compound	space group	functional	result
BaCo2Si2	I4/mmm	r2SCAN	formation energy -0.4 eV per atom
defect chalcopyrite zinc gallium telluride (101) surface	-	r2SCAN+rVV10	surface energy 0.5 J/m²